DFT results

Within DFT-HSE06, KBiTi$_{2}$O$_{6}$ (#51) is found to have a calculated least direct gap of 4.52 eV. When K0.5Bi0.5TiO3 (alloy, P4mm) is measured, the optical gap is 3.01 eV (ceramic, direct-gap Tauc plot, UV-visible Tauc plot).
Within DFT-PBE, perovskite-type RbNbO$_{3}$ (#38) is found to have a calculated least direct gap of 3.52 eV.
Within DFT-HSE06, double perovskite Ba$_{2}$MgTeO$_{6}$ is found to have a calculated least direct gap of 3.94 eV.
K$_{2}$Pb$_{2}$O$_{3}$ (#199) was studied in DFT-HSE06, where its calculated least direct gap equals 2.45 eV.
ZnBe3Se4 (Pmn21) was studied in DFT-HSE06, where its calculated least direct gap equals 3.99 eV.
Within DFT-HSE06, Tl$_{3}$AsO$_{4}$ (#173) is found to have a calculated least direct gap of 3.59 eV.
Na2SbAsSe4 (P1) was studied in DFT-HSE06, where its calculated least direct gap equals 1.67 eV.
Within DFT-r2SCAN, NaSbTeSe (#6) is found to have a calculated least direct gap of 0.43 eV.
Within DFT-HSE06, Al$_{3}$CrO$_{6}$ (#146) is found to have a calculated least direct gap of 5.66 eV.
Within DFT-HSE06, BaSnF4 (P4/nmm) is found to have a calculated least direct gap of 4.51 eV.
Within DFT-HSE06, Tl$_{2}$HgHfSe$_{4}$ (#121) is found to have a calculated least direct gap of 1.89 eV.
Within DFT-HSE06, Cs$_{2}$Ba$_{3}$Cu$_{2}$Sb$_{2}$S$_{10}$ (#12) is found to have a calculated least direct gap of 2.48 eV.
Within DFT-HSE06, LiTlO$_{2}$ (#156) is found to have a calculated least direct gap of 0.93 eV.
K$_{2}$LiGaAs$_{2}$ (#72) was studied in DFT-HSE06, where its calculated least direct gap equals 1.86 eV.
Within r2SCAN+rVV10, NbF$_{4}$ (#12) is found to have a calculated least direct gap of 0.93 eV.
CaB$_{2}$C$_{4}$ (#38) was studied in DFT-HSE06, where its calculated least direct gap equals 0.33 eV.
Within PBE0, scheelite LiLuF$_{4}$ is found to have a calculated least direct gap of 10.78 eV, a density of 6.14 g/cm³ and an energy above competing phases of -37 meV/atom. Measurements on it find a band gap of 11.0 eV (scheelite) and a density of 6.186 g/cm³ (scheelite, 300 K).
Within r2SCAN+U, Sr4MnO5 (Pmn21) is found to have a calculated least direct gap of 2.05 eV.
Ba4Sr2Ta2O11 (Amm2) was studied in DFT-HSE06, where its calculated least direct gap equals 4.69 eV and its density equals 6.36 g/cm³.
Within r2SCAN+rVV10, KPa(BO3)2 (R-3) is found to have a calculated least direct gap of 3.53 eV.
Within DFT-r2SCAN, TlSrHfTaO$_{6}$ (#146) is found to have a calculated least direct gap of 2.48 eV.
Within r2SCANh, K$_{3}$FeO$_{4}$ (#62) is found to have a calculated least direct gap of 1.82 eV and a density of 2.95 g/cm³.
BeSbF5 (P-3m1) was studied in r2SCAN+rVV10, where its calculated least direct gap equals 3.62 eV.
Tl$_{3}$Ge$_{2}$F$_{11}$ (#2) was studied in DFT-HSE06, where its calculated least direct gap equals 5.87 eV.
Within DFT-HSE06, Ra$_{2}$LaReO$_{6}$ (#46) is found to have a calculated least direct gap of 1.81 eV, a density of 8.36 g/cm³ and an energy above competing phases of 125 meV/atom.
Within HSEsol, CsLiMg$_{2}$Bi$_{2}$ (#129) is found to have a calculated least direct gap of 1.26 eV and a density of 5.39 g/cm³.
Within DFT-HSE06, BaSr$_{2}$BN$_{3}$ (#123) is found to have a calculated least direct gap of 0.90 eV.
Within DFT-r2SCAN, RbNaP$_{2}$O$_{6}$ (#1) is found to have a calculated least direct gap of 6.20 eV.
Within DFT-HSE06, cubic K$_{3}$ScF$_{6}$ is found to have a calculated least direct gap of 8.49 eV.
Within r2SCAN+rVV10, TeClF5 (P-1) is found to have a calculated least direct gap of 3.80 eV.
Li$_{3}$LuI$_{6}$ (#5) was studied in DFT-HSE06, where its calculated least direct gap equals 4.40 eV.
NaHF(BF$_{4}$) (#9) was studied in DFT-HSE06, where its calculated least direct gap equals 10.17 eV.